Calculated properties

α-cristobalite SiO$_2$(101) surface with 4.9 single silanol groups per nm², Cr atom (in C5CrO5; bonded to 5 C, and to O of the surface) of the adsorbed product of the step Cr(CO)6 → Cr(CO)5* + CO, adsorption density 0.61 nm⁻² / r2SCAN on r2SCAN+rVV10 geometries (remark: the product may have lower forms) / Bader charge of Cr (ground state): 1.24 e / Bader charge of Cr (with the core hole, counting its charge): 1.06 e / adsorbate's gain of Bader electrons with the core hole (which overstates the charge transfer): 0.09